Computed values

Formula & System & Theory & Net spin on the atom (in its Voronoi cell) [electrons] \\
\hline
diamond cubic silicon & complex of gold at a substitutional site and interstitial hydrogen, charge -1, spin 1/2, about C1 symmetry, nucleus: Si with 4 Si at 2.36 to 2.37 Å, 5.95 Å from the atom with the most spin & r²SCAN on HSE06 geometries & 0.037 \\